{"compound": "monoclinic In13 K15 Mg1 O32 Sc2 Sn1", "space_group": "Cm", "method": "r2SCAN", "cell volume per atom [Å³/atom]": 14.4}
{"compound": "La3AsTe3", "space_group": "R3c", "method": "HSE06", "calculated smallest direct gap [eV]": 1.29}
{"compound": "trigonal Cs2 S1 Sc2 Te3", "space_group": "P3m1", "method": "HSE06", "calculated smallest direct gap [eV]": 1.90, "calculated fundamental gap including spin–orbit effects [eV]": 0.92}
{"compound": "Cd30InRuTe24Se8", "space_group": "Cmm2", "method": "r²SCAN+rVV10", "ρ [g/cc]": 5.76, "energy relative to the most stable decomposition products [meV per atom]": 52, "cohesive energy of the solid [eV per atom]": 2.55, "density of states at the Fermi level [per eV per atom]": 0.01}
{"compound": "BaSi4O9", "space_group": "C2/m", "method": "r2SCAN", "enthalpy of formation [eV per atom]": -3.09}
{"compound": "hexagonal N10 Zr9", "space_group": "P6_3/mmc", "method": "PBEsol", "cell volume per atom [Å³/atom]": 11.9}
{"compound": "Y2PtSi6", "space_group": "Cmce", "system": "(110) surface", "method": "r2SCAN", "workfunction [eV]": 3.91}
{"compound": "monoclinic Cs1 Hf2 Sc5 Te12", "space_group": "C2/m", "method": "r²SCAN+rVV10", "shear modulus μ [GPa]": 15, "modulus of elasticity in tension [GPa]": 37}
{"compound": "monoclinic Hf2 N2 Po1", "space_group": "P2_1/m", "method": "r2SCAN", "calculated band gap [eV]": 1.00}
{"compound": "ZrV2O7", "space_group": "Pa-3", "method": "r2SCAN", "enthalpy of formation [eV per atom]": -2.89}
{"compound": "orthorhombic B2 C2 Mg1 (001)", "space_group": "Pbcm", "method": "r2SCAN", "remark": "may be polar", "γ_surf [J/m^2]": 1.63}
{"compound": "monoclinic Cu2 Hf1 I6", "space_group": "P2_1/c", "system": "I vacancy", "method": "the study of a defect in HSE06 (with r²SCAN+rVV10's lattice and size correction)", "donor level below the CBM (HSE06) [eV]": 0.66, "acceptor transition level of the defect above the valence band maximum (HSE06) [eV]": 2.56, "ΔE between deepest V_I level and nearest band edge (HSE06) [eV]": 0.66}
{"compound": "monoclinic Ge1 S3 Si1", "space_group": "P2_1/c", "method": "G0W0@r²SCAN, before the exciton", "calculated E_g (G0W0, no excitonic correction) [eV]": 3.32}
{"compound": "Li2MgAl20", "space_group": "I4/mmm", "method": "r2SCAN", "cell volume per atom [Å³/atom]": 16.4}
{"compound": "cubic Ni1 Rh1 Ta6 (111)", "space_group": "Pm-3", "system": "ISPIN = 1", "method": "r2SCAN", "γ_surf [J/m^2]": 2.77}
{"compound": "Sr3Zr2O7", "space_group": "I4/mmm", "method": "HSE06", "calculated band gap [eV]": 4.75}
{"compound": "rhombohedral Dy7 F3 O9", "space_group": "R3", "method": "TASK", "remark": "4f levels left out", "calculated TASK band gap indirectness (E_dir − E_g) [eV]": 0.00}
{"compound": "tetragonal Ta5 Te2 Tl2", "space_group": "I4/mmm", "method": "PBEsol", "shear modulus μ [GPa]": 28, "modulus of elasticity in tension [GPa]": 72}
{"compound": "hexagonal Co1 Tc3 (20-21)", "space_group": "P6_3/mmc", "system": "ISPIN = 1", "method": "r2SCAN", "workfunction [eV]": 4.80}
{"compound": "rhombohedral Gd1 In31 O48", "space_group": "R-3", "method": "r²SCANh", "cell volume per atom [Å³/atom]": 13.1}
{"compound": "orthorhombic As1 Ga1 O4", "space_group": "Pnma", "method": "G0W0 with spin-orbit coupling", "calculated band gap [eV]": 5.54}
{"compound": "RbKBa5Nb8O26", "space_group": "P4/mmm", "system": "compare: mixture", "method": "PBEsol against the same mixture relaxed again", "PBEsol decomposition energy ΔE_decomp (compound minus competing-phase mixture) [meV per atom]": 31}
{"compound": "FeRhSi2", "space_group": "P21", "method": "r2SCAN", "ρ [g/cc]": 7.35, "energy relative to the most stable decomposition products [meV per atom]": 34, "cohesive energy of the solid [eV per atom]": 5.39, "density of states at the Fermi level [per eV per atom]": 0.24}
{"compound": "triclinic O13 Sr4 W3", "space_group": "P-1", "method": "HSE06", "total magnetic moment per atom [μB per atom]": 0.00}